Simulation summary

## trigonal CuPdAu₇ (space group P3̄1m)
WC results
density of states within about 0.4 eV of the Fermi level: 0.359 states/eV per atom